First-principles data

## Ge5Si (Imm2), [100] axis strained uniaxially by -3%
RPBE results
minimum optical phonon frequency ω_min at the Γ point (imaginary modes negative): 76.34 cm-1

## Al3GaSc2N6 (Cm)
MACE-MPA-0+D3(BJ) (machine-learned potential) results
minimum optical phonon frequency ω_min at the Γ point (imaginary modes negative): 133.4 cm-1

## Ni6CoMn (Pmm2)
MACE-MPA-0 (machine-learned potential) results
minimum optical phonon frequency ω_min at the Γ point (imaginary modes negative): 126.6 cm-1

## wurtzite zinc telluride (P6_3mc)
PET-OMat-S+D3(BJ) (machine-learned potential) results
minimum optical phonon frequency ω_min at the Γ point (imaginary modes negative): 32.12 cm-1

## ordered Cd0.5Zn0.5Te (P-4m2), -1.2% (110) biaxial strain
DFT (PBEsol) results
minimum optical phonon frequency ω_min at the Γ point (imaginary modes negative): 40.57 cm-1

## iridium dioxide (IrO2), atomically thin sheet, under an in-plane biaxial strain of +1%
vdW-DF results
minimum optical phonon frequency ω_min at the Γ point (imaginary modes negative): 394.7 cm-1

## Sn3ZnS2Se2 (I4/mmm)
PET-MAD-S 1.6 (machine-learned potential) results
minimum optical phonon frequency ω_min at the Γ point (imaginary modes negative): -86.20 cm-1

## ordered FeS0.5Se0.5 (P4mm)
rVV10 results
remark: doubtful
minimum optical phonon frequency ω_min at the Γ point (imaginary modes negative): 178.7 cm-1

## Zr2CN (P4/mmm)
MACE-MPA-0 (machine-learned potential) results
minimum optical phonon frequency ω_min at the Γ point (imaginary modes negative): 176.2 cm-1

## ZnHg2STe2 (Imm2)
SevenNet-0 (machine-learned potential) results
minimum optical phonon frequency ω_min at the Γ point (imaginary modes negative): 11.20 cm-1

## Zr2HfCa3O9 (Cmmm)
SevenNet-l3i5 (machine-learned potential) results
minimum optical phonon frequency ω_min at the Γ point (imaginary modes negative): -170.1 cm-1

## BiSbI6, atomically thin sheet, under an in-plane biaxial strain of -0.8%
SevenNet-l3i5+D3(BJ) (machine-learned potential) results
minimum optical phonon frequency ω_min at the Γ point (imaginary modes negative): 29.12 cm-1